Calculated properties

Calculations on Nb2Ru2CN (space group Imm2) with DFT-r2SCAN yield an energy of formation of -0.24 eV/atom.

With r2SCAN+D3(BJ)-ATM, we obtain for Ga4ScN5 (space group I4/m) an energy of formation of -0.62 eV/atom.